AlGaN₂, (010) thin film, ~8 Å thick, outermost Ga replaced by B by PBEsol → IP 5.18 eV
orthorhombic CoPTe (space group Pca2₁, no. 29), (010) face, 17.4 Å slab by WC → IP 4.89 eV